Relaxed structures from a DFT study of Y on In's site in InAl7N8 (Cm)

They can include metastable forms and reference structures, such as a clean host or a free molecule. Learned potentials proposed many of the starting structures, and made any amorphous part.

A periodic cell (Al28In3N32Y, charge +2), relaxed in HSE06 with forces of up to 0.19 eV/Å left:
64
Lattice="-5.0701 6.3149 5.4776 5.0701 6.3149 -5.4776 -5.1002 6.3149 -5.4806" pbc="T T T"
Al -0.04 11.04 -8.171
N -0.746 9.478 -7.418
Al -2.626 9.488 -7.282
Al -2.521 12.635 -7.294
N -0.604 12.634 -7.283
Al -2.626 15.78 -7.282
N -2.79 6.32 -5.471
N 2.312 6.319 -5.465
In 0.015 9.457 -5.495
N 2.11 9.472 -5.452
In -5.096 12.634 -5.477
N -2.995 12.634 -5.468
Al -0.766 6.319 -5.428
Al -5.128 9.51 -5.429
N -3.188 9.496 -5.443
Al -0.036 12.634 -5.444
Al -5.128 15.758 -5.429
N -3.188 15.773 -5.443
N -5.696 8 -4.467
Al -2.587 7.994 -4.452
Al 2.597 7.958 -4.468
N -5.77 10.958 -4.456
Al -2.569 11.067 -4.527
N -0.683 11.157 -4.478
Al -2.569 14.201 -4.527
N -5.77 14.31 -4.456
N -5.696 17.269 -4.467
N -0.705 7.842 -4.423
Al 0.002 10.964 -2.787
N -3.202 4.713 -2.675
Al -0.012 4.774 -2.704
N 1.901 4.758 -2.707
Al -5.111 7.914 -2.693
N -3.202 7.926 -2.675
Al -0.012 7.865 -2.704
N 1.901 7.881 -2.708
Al -5.121 11.023 -2.721
N -3.213 11.024 -2.716
Al -5.121 14.245 -2.721
N -3.213 14.245 -2.717
N -0.772 12.634 -2.185
N -0.725 6.32 -1.945
N -5.816 9.476 -1.94
Al -7.596 12.634 -1.934
Al -2.686 12.635 -1.915
Al -2.506 3.156 -1.805
N -0.583 3.163 -1.799
Al -2.614 6.319 -1.81
Al -2.506 9.483 -1.806
N -0.584 9.476 -1.799
N -5.682 12.634 -1.828
N -3.165 6.32 0.038
In -5.055 9.497 -0.018
N -2.96 9.482 0.025
Al -2.539 4.747 0.946
Al -2.539 7.892 0.947
N -5.753 7.797 0.999
Al -7.657 10.96 1.026
Al -2.473 10.996 1.009
N -5.775 11.112 1.055
Al -5.068 7.99 2.691
N -3.188 4.744 2.77
N -3.188 7.895 2.77
Y -5.006 6.32 5.347

A periodic cell (Al28In3N32Y, charge +2), relaxed in DD-RSH-CAM with forces of up to 0.17 eV/Å left:
64
Lattice="-5.0701 6.3149 5.4776 5.0701 6.3149 -5.4776 -5.1002 6.3149 -5.4806" pbc="T T T"
Al -0.039 11.036 -8.166
N -0.749 9.473 -7.422
Al -2.627 9.487 -7.288
Al -2.516 12.634 -7.293
N -0.601 12.634 -7.284
Al -2.627 15.782 -7.289
N -2.805 6.319 -5.471
N 2.333 6.32 -5.466
In 0.007 9.454 -5.494
N 2.107 9.468 -5.451
In -5.094 12.634 -5.477
N -2.987 12.635 -5.467
Al -0.801 6.32 -5.435
Al -5.126 9.514 -5.427
N -3.187 9.492 -5.448
Al -0.04 12.634 -5.441
Al -5.126 15.755 -5.427
N -3.187 15.776 -5.449
N -5.689 8.005 -4.463
Al 2.607 7.964 -4.465
N -5.772 10.96 -4.459
Al -2.562 11.064 -4.534
N -0.679 11.158 -4.473
Al -2.562 14.205 -4.534
N -5.772 14.309 -4.459
N -5.689 17.264 -4.463
N -0.713 7.837 -4.427
Al -2.591 7.995 -4.449
Al 0.001 10.965 -2.784
N -3.201 4.714 -2.671
Al -0.016 4.775 -2.712
N 1.9 4.759 -2.711
Al -5.109 7.918 -2.689
N -3.201 7.925 -2.671
Al -0.016 7.864 -2.712
N 1.9 7.88 -2.711
Al -5.119 11.021 -2.729
N -3.209 11.028 -2.721
Al -5.12 14.248 -2.729
N -3.209 14.24 -2.72
N -0.769 12.634 -2.156
N -0.72 6.319 -1.949
N -5.819 9.481 -1.945
Al -7.588 12.635 -1.935
Al -2.689 12.634 -1.919
Al -2.509 3.155 -1.802
N -0.586 3.162 -1.8
Al -2.608 6.32 -1.805
Al -2.509 9.485 -1.801
N -0.586 9.477 -1.8
N -5.681 12.634 -1.835
N -3.164 6.319 0.044
In -5.063 9.5 -0.016
N -2.963 9.486 0.027
Al -2.537 4.742 0.943
Al -2.537 7.897 0.943
N -5.749 7.795 1.005
Al -7.661 10.958 1.029
Al -2.463 10.99 1.012
N -5.784 11.117 1.05
Al -5.069 7.989 2.693
N -3.191 4.751 2.769
N -3.192 7.888 2.769
Y -5.003 6.319 5.378
